A neutral silicon vacancy defect (Vac(Si)) (next to 5 Si and 5 Ti) in Ti3MoSi8 in C222 (relative to the pure elements, supercell of 36 atoms) was studied in GGA-PBEsol, where its E_form equals 2.60 eV.
Within rev-vdW-DF2, a neutral calcium vacancy defect (Vac(Ca)) in Ca6BiSiN2 in Fm-3m (relative to the pure elements, supercell of 40 atoms) (remark: doubtful: it includes the strain energy of another functional's geometry) is found to have an E_form of 3.97 eV.
Within MACE-MPA-0 (machine-learned potential), a neutral germanium-on-silicon antisite (Ge(Si)) (site 1 of 2) in Ge2Si in P3m1 (supercell size: 24 atoms, chemical potential limit: Ge-rich) is found to have an E_form of -0.01 eV.
Within PET-OMat-S+D3(BJ) (machine-learned potential), a neutral molybdenum vacancy defect (Vac(Mo)) in 2H-moly disulfide (supercell size: 24 atoms, chemical potential limit: S-rich) is found to have an E_form of 3.63 eV.
Within GGA-PBEsol, a neutral aluminum vacancy defect (Vac(Al)) in AlBN2 in P-4m2 (relative to the pure elements, supercell of 64 atoms) is found to have an E_form of 7.02 eV.
Within GGA-PBEsol, neutral interstitial oxygen (O(i)) in ZrTi3O8 in Cm (relative to the pure elements, supercell of 36 atoms) is found to have an E_form of 0.81 eV.
A neutral fluorine vacancy defect (Vac(F)) in cubic KSF (relative to the pure elements, supercell of 36 atoms) was studied in GGA-PBE, where its E_form equals 6.13 eV.
Within PET-OMat-S (machine-learned potential), a neutral lanthanum vacancy defect (Vac(La)) in C15 Mg2La (supercell size: 24 atoms, chemical potential limit: La-rich) is found to have an E_form of 1.56 eV.
A neutral selenium-on-cadmium antisite (Se(Cd)) (site 3 of 4) in Cd6Se5Te in R3 (relative to the pure elements, supercell of 24 atoms) was studied in SevenNet-l3i5+D3(BJ) (machine-learned potential), where its E_form equals 2.17 eV.
A neutral Li interstitial in Sn5GeSi4 in Cm (30-atom cell, from the pure elements) was studied in PET-OMAD-S (machine-learned potential), where its E_form equals -0.34 eV.
A neutral titanium vacancy defect (Vac(Ti)) (site 3 of 4) in Hf3TaTi4Si8 in Pm (relative to the pure elements, supercell of 32 atoms) was studied in PET-OMat-S (machine-learned potential), where its E_form equals 3.19 eV.
Within SevenNet-l3i5 (machine-learned potential), a neutral tellurium vacancy defect (Vac(Te)) in Cd4Te3Se in R3m (referenced to the elemental phases, 32 atoms per supercell, biaxial ε_∥ = -3% in (111)) is found to have an E_form of 1.17 eV.
Within GGA-PBE, a neutral niobium vacancy defect (Vac(Nb)) in HfNbO4 in P-4m2 (relative to the pure elements, supercell of 24 atoms) is found to have an E_form of 1.95 eV.
Within GGA-PBEsol, a neutral sulfur-on-bismuth antisite (S(Bi)) in Bi2O2S (bismuth oxysulphide) in I4/mmm (relative to the pure elements, supercell of 25 atoms) is found to have an E_form of 2.93 eV.
Neutral interstitial gallium (Ga(i)) in Ga4SeS3 in Pm (relative to the pure elements, supercell of 32 atoms) was studied in GGA-PBEsol, where its E_form equals 2.04 eV.
A neutral C interstitial in TaCuAl10 in P-1 (36-atom cell, from the pure elements) was studied in GGA-PBE (remark: doubtful: it includes the strain energy of another functional's geometry), where its E_form equals 1.06 eV.
A neutral zinc-on-magnesium antisite (Zn(Mg)) (site 1 of 2) in MgZn2O3 in P3m1 (relative to the pure elements, supercell of 36 atoms) was studied in revPBE (remark: doubtful: it includes the strain energy of another functional's geometry), where its E_form equals 2.23 eV.
Within PBE+D3, a neutral nitrogen vacancy defect (Vac(N)) (site 2 of 2) in β-trisilicon tetranitride (supercell size: 28 atoms, chemical potential limit: Si-rich) (remark: doubtful: it includes the strain energy of another functional's geometry) is found to have an E_form of 3.79 eV.
A neutral Te-on-S antisite in Ge3SSeTe in Cm (under -1.5% of biaxial strain in the (11-20) plane, 24-atom cell, from the pure elements) was studied in GGA-PBE, where its E_form equals 0.45 eV.
A neutral titanium vacancy defect (Vac(Ti)) (8-fold site) in Mn5Si3-type pentatitanium trisilicide (supercell size: 32 atoms, chemical potential limit: Si-rich) was studied in PET-OMat-S (machine-learned potential), where its E_form equals 1.50 eV.
Neutral interstitial fluorine (F(i)) in Ca3PbF8 in P4/mmm (relative to the pure elements, supercell of 24 atoms) was studied in r²SCAN (remark: doubtful: it includes the strain energy of another functional's geometry), where its E_form equals -0.68 eV.
A neutral tungsten-on-molybdenum antisite (W(Mo)) in WMo in Cmme (supercell size: 36 atoms, chemical potential limit: Mo-rich) was studied in RPBE (remark: doubtful: it includes the strain energy of another functional's geometry), where its E_form equals -0.02 eV.
Neutral interstitial lithium (Li(i)) in LiRh in P-6m2 (supercell size: 36 atoms, chemical potential limit: Li-rich) was studied in GGA-PBE (remark: doubtful: it includes the strain energy of another functional's geometry), where its E_form equals 1.42 eV.
Within SevenNet-0 (machine-learned potential), a neutral yttrium-on-barium antisite (Y(Ba)) in Ba2YNbO6 (barium yttrium niobate) in Fm-3m (relative to the pure elements, supercell of 30 atoms) is found to have an E_form of 1.44 eV.
A neutral nitrogen vacancy defect (Vac(N)) (site 5 of 7) in Hf5ZrTiN7 in Cm (relative to the pure elements, supercell of 42 atoms) was studied in GGA-PBE, where its E_form equals 2.95 eV.
A neutral niobium-on-titanium antisite (Nb(Ti)) in TiNbCN in R3m (relative to the pure elements, supercell of 28 atoms) was studied in GGA-PBEsol, where its E_form equals 1.06 eV.
A neutral Li vacancy in LiTi2O4 in I41/amd (28-atom cell, from the pure elements) was studied in SevenNet-l3i5 (machine-learned potential), where its E_form equals 2.31 eV.
A neutral Al vacancy in InAlN2 in P3m1 (36-atom cell, from the pure elements) was studied in MACE-MPA-0 (machine-learned potential), where its E_form equals 7.95 eV.
Within SevenNet-0 (machine-learned potential), a neutral zinc-on-gallium antisite (Zn(Ga)) in MgZnGa4O8 in F-43m (relative to the pure elements, supercell of 28 atoms) is found to have an E_form of 2.57 eV.
Within PET-OMat-S (machine-learned potential), neutral interstitial hafnium (Hf(i)) in HfZrO4 (hafnium zirconate) in P-4m2 (relative to the pure elements, supercell of 24 atoms) is found to have an E_form of 3.72 eV.
Neutral interstitial cadmium (Cd(i)) in wurtzite cadmium monosulfide (supercell size: 36 atoms, chemical potential limit: S-rich) was studied in LDA (remark: doubtful: it includes the strain energy of another functional's geometry), where its E_form equals 3.20 eV.
A neutral palladium vacancy defect (Vac(Pd)) (site 2 of 2) in PdSeS in P21/c (relative to the pure elements, supercell of 24 atoms) was studied in r2SCAN+rVV10 (remark: doubtful: it includes the strain energy of another functional's geometry), where its E_form equals 1.62 eV.